Computed values

Ag2BaSe2 in P-3m1, No. 164; SevenNet-l3i5 (machine-learned potential); enthalpy of formation -0.89 eV per atom
Pb4SeTe5Zn2 in Pm, No. 6; GGA-PBE; effective mass of electrons 0.39 m_e
Ge2Si2Ti3V in Pmmm, No. 47; PET-OMAD-S (machine-learned potential); polycrystalline shear modulus in the Voigt-Reuss-Hill approximation 31.05 GPa; Hill-averaged Young's modulus 86.42 GPa; ν (Hill average) 0.392; polycrystalline longitudinal elastic wave velocity vl 5.539 km s⁻¹; S-wave velocity of the polycrystalline material 2.339 km s⁻¹; Debye temperature from elastic wave velocities 323.1 K
ordered InP0.5As0.5 in F-43m, No. 216; AM05 (remark: doubtful: the gap is so narrow that the bands may be crossed or inverted); calculated Eg 0.14 eV
rock-salt CZr; GGA-PBE; C44 151.4 GPa; vs lab value: C44 159.3 GPa (rock salt, single crystal)
Cd5SeTe4 in R3m, -1.2% biaxial strain in the (0001) plane; GGA-PBEsol; hole effective mass mh* harmonically averaged over directions 0.117 m_e; elastic strain energy 2.492 meV/atom; mean in-plane stress σ∥ (positive = tensile) -0.904 GPa
CoNdSi4 in Cmmm, No. 65; GGA-PBE; lattice parameter a 10.48 angstrom; b lattice parameter 11.22 angstrom; c-axis lattice parameter 3.626 angstrom
B2 W0.5Mo0.5 in Pm-3m, No. 221; AM05; average DOS within approximately ±0.2 eV of the Fermi level 0.531 states/eV per atom